DFT results

| formula | symmetry | method | length of lattice vector a [Å] | b lattice parameter [Å] | unit-cell parameter c [Å] | volumetric mass density [g/cm³] | ⟨dNN⟩ [Å] | min. P–1NN distance [Å] |
|---|---|---|---|---|---|---|---|---|
| In3Ga2PAs4 | Imm2 | PBE | 4.210 | 4.221 | 29.94 | 5.084 | 2.567 | 2.463 |